{"formula": "SnPt2Se6", "case": "2D sheet", "xc": "PBEsol", "lattice parameter a [angstrom]": 3.738, "b [angstrom]": 19.31, "average distance from each atom to its closest neighbor [angstrom]": 2.519, "distance between the outermost atomic planes [angstrom]": 3.014, "d_min(Se–first shell) [angstrom]": 2.492, "longest Se–neighbour distance in the first coordination sphere [angstrom]": 2.700}
{"formula": "RuNbO4", "sg": "Cmmm", "xc": "MACE-MPA-0 (machine-learned potential)", "lowest optical phonon frequency at Γ (imaginary shown as negative) [cm⁻¹]": -98.76}
{"formula": "NbRu3O8", "sg": "Cmmm", "xc": "PBEsol", "V/N [Å3/atom]": 10.7}
{"formula": "silicon carbide", "sg": "P3m1", "experimental value": "SiC (phase not stated): electron mass = 0.6 m_e", "xc": "PBE", "electron band mass [m_e]": 0.35}
{"formula": "Ir4Cd", "sg": "R-3m", "case": "+1.5% biaxial strain in the (0001) plane, other dimensions held", "xc": "vdW-DF", "density of electronic states g(E) within roughly 0.2 eV on either side of the Fermi level [states/eV per atom]": 1.042, "strain energy [meV per atom]": 13.04, "average in-plane stress (σxx + σyy)/2 (tensile > 0) [GPa]": 7.659}
{"formula": "HfTiWN3", "sg": "P3m1", "xc": "PET-MAD-S 1.6 (machine-learned potential)", "remark": "doubtful: it relaxed to a cell whose proportions differ from the given one's by over 8%", "V/N [Å3/atom]": 10.5}
{"formula": "ordered HfGe0.5Si0.5S", "sg": "P-4m2", "xc": "PET-OMat-S (machine-learned potential)", "elastic stiffness constant C44 [GPa]": 78.70}
{"formula": "TiCu", "sg": "P-6m2", "case": "at 10 GPa", "xc": "PBEsol", "calculated band-gap energy [eV]": 0.00}